Computed values

[r²SCAN] HfW₂ (P6₃/mmc, hexagonal), substitutional manganese impurity at the tungsten site (6-fold site), 1 in every 24 substituted: N(E) within ~0.4 eV of EF = 0.480 states/eV per atom
[HSE06] YRhPdIn (F4̄3m, cubic): N(E) within ~0.2 eV of EF = 0.552 states/eV per atom, average band velocity magnitude at EF = 5.961 10⁵ m/s
[HISS] Mn₃Cu₄Ge₂ (P6̄2m, hexagonal), (101̄0) surface plane, d_slab = 12.0 Å: calculated bandgap = 0.0 eV
[PET-MAD-S 1.6 (machine-learned potential)] Zr3NbCu2 (P4/mmm): cell volume per atom = 18 A^3/atom
[r²SCAN+rVV10] Y3Te2S2 (C2/m), (001) surface, 21.5 Å film: N(E) within ~0.2 eV of EF = 0.266 states/eV per atom
[vdW-DF-cx] chalcopyrite CuAlS₂ (I4̄2d, tetragonal), substitutional arsenic impurity at the copper site, 1 in every 10 substituted: calculated maximum gap around the Fermi energy = 1.113 eV, calculated HOMO-LUMO gap = 1.113 eV; vs experiment: undoped CuAlS2 (I-42d): band gap 3.6 eV (direct)
[PBEsol] LiMgCl₂Br (P2₁/m, monoclinic): lowest zone-centre optic mode frequency (negative when imaginary) = 54.17 cm-1
[HSE06] V₄ZnGeC₂ (P6̄m2, hexagonal), (112̄0) surface plane, d_slab = 7.3 Å (remark: doubtful: it includes the strain energy of another functional's geometry): specific surface energy = 2.6 J m⁻²
[vdW-DF-cx] Sr₂Ag₃Zn (Fmmm, orthorhombic): N(E) within ~0.4 eV of EF = 0.501 states/eV per atom
[r²SCAN] InSn₃Bi (P2₁/m, monoclinic), (001) surface plane, d_slab = 8.7 Å: workfunction = 4.2 eV
[HSE06] BiO2 (Pnna): calculated maximum gap around the Fermi energy = 2.207 eV, calculated HOMO-LUMO gap = 2.207 eV; vs experiment: BiO2 (monoclinic, C2/c): optical gap 2.0 eV (powder, UV-Vis diffuse reflectance)
[GW (G0W0 from r²SCAN)] W₂SSeTe₂ (P3m1, trigonal), neutral selenium antisite on the sulfur site, 24 atoms per supercell: calculated maximum gap around the Fermi energy = 0.820 eV, calculated HOMO-LUMO gap = 0.820 eV
[r²SCAN] HgGa₂Se₂ (C2/m, monoclinic), (010) surface plane, d_slab = 3.7 Å: calculated Eg (direct) = 1.628 eV
[PET-OMAD-S (machine-learned potential)] CaAu2AgZn2 (P-3m1): bulk modulus K = 72 GPa
[HSE06] WTi₂VO₈ (Cmmm, orthorhombic), substitutional phosphorus impurity at the oxygen site (next to 2 Ti and 1 V), 1 in every 16 substituted (remark: not the ground state): N(E) within ~0.4 eV of EF = 0.034 states/eV per atom, spin polarization P close to the Fermi level = 53.60 %, total magnetic moment per cell = 5 μB, maximum atom-resolved spin moment = 2.239 μB
[PBEsol] ScNi5Al4 (P4/mmm): N(E) within ~0.2 eV of EF = 0.490 states/eV per atom, Hill-averaged shear modulus GH = 61.41 GPa, isotropic Young's modulus in the Voigt–Reuss–Hill (VRH) scheme = 163.1 GPa, elastic tensor component C11 = 185.8 GPa, elastic tensor component C12 = 139.4 GPa, elastic tensor component C13 = 139.1 GPa
[HSE06] CsCaBr₃ (Cmcm, orthorhombic), (100) surface plane, d_slab = 4.3 Å: calculated bandgap = 5.4 eV
[HSE06] Ti₃InN (Pm3̄m, cubic), substitutional zirconium impurity at the titanium site, doped with 16.7% zirconium: calculated HOMO-LUMO gap = 0.000 eV
[HSE06] Al₃PAs₂ (Pm, monoclinic): calculated maximum gap around the Fermi energy = 2.062 eV, calculated HOMO-LUMO gap = 2.062 eV
[HSE12s] SnS₂ (R3̄m, rhombohedral), two-dimensional (2D) nanosheet, 1 layer thick: EA = 5.0 eV; vs experiment: SnS2 (P-3m1): electron affinity 4.2 eV
[r²SCAN] NiAu (P4/nmm, tetragonal), (100) surface plane, d_slab = 11.3 Å: mean nearest-neighbor separation = 2.496 angstrom, slab thickness d between the centres of the outermost atoms = 9.999 angstrom, shortest interatomic distance = 2.340 angstrom
[PBEsol] bridgmanite (MgSiO3) (Pnma), Co substituting for Mg, 1 in 8: calculated HOMO-LUMO gap = 0.736 eV
[PBEsol] Pb₄CdS₃Se₂ (R3m, rhombohedral), (112̄0) surface plane, d_slab = 8.3 Å: E_vac − E_VBM = 4.8 eV
[HSE06] Li₂CrO₂F (P3̄m1, trigonal), substitutional zinc impurity at the lithium site, 1 in every 8 substituted (remark: not the ground state): calculated maximum gap around the Fermi energy = 3.601 eV, calculated HOMO-LUMO gap = 0.000 eV, total magnetic moment per cell = 11 μB, maximum atom-resolved spin moment = 2.671 μB